First-principles data

1. monoclinic Ni₃Sn₂Sb₂ in C2/m, +0.75% [010]/[100] shear strain: AM05 density of states within about 0.2 eV of the Fermi level 0.433 states/eV per atom